HfTiN2 [P-6m2], on the lattice of HfZrN2
functional: DFT-PBE
density of electronic states g(E) within roughly 0.2 eV on either side of the Fermi level: 0.313 states/eV per atom

Co5Ge2Si3 [C2/m], (001) plane strained biaxially by -1.5%
functional: MACE-MPA-0 (machine-learned potential)
average volume per atom: 11.0 Å3/atom

In5P4As [R3m]
functional: DFT-PBEsol
calculated band gap: 0.24 eV

NiPd3Ge4 [Pm], at 7.5 GPa
functional: DFT-PBEsol
average volume per atom: 14.5 Å3/atom

Ni6BSn2 [P-62m]
functional: DFT (LDA)
average volume per atom: 11.8 Å3/atom

SnTaS4 [P-3m1]
functional: DFT (LDA)
remark: doubtful: it includes the strain energy of another functional's geometry
formation energy: -0.69 eV/atom

Ga2TeS [R-3m], at the lattice parameters of Hg2TeS
functional: DFT-PBEsol
average nearest-neighbor distance: 2.830 Å
⟨dNN⟩ (Ga site, 6-fold coordination): 2.879 Å

lutetium hafnate pyrochlore
functional: DFT-PBEsol
lowest zone-centre optic mode frequency (negative when imaginary): 17.64 cm-1